DFT results

crystal; symmetry; functional; deformation potential E_def of the valence band [eV]
In4Se3S; P63mc; strained cells' levels (r²SCAN, without spin-orbit coupling); 2.7
LiNbO3-type zinc metatitanate; -; strained cells' levels (r²SCAN, without spin-orbit coupling); 1.0
Be2GeSiAs4; I-4; strained cells' levels (r²SCAN, without spin-orbit coupling); 2.2
olivine-type Mg2GeS4; -; strained cells' levels (r²SCAN, without spin-orbit coupling); 1.9